Simulation summary

Within r2SCAN+U, VAs2O6 in P-31m is found to have a maximum magnetic moment on an individual atom of 2.29 μB, a μ0M of 0.00 T and an energy by which FM order is favored over the best competing order of -10 meV per magnetic atom.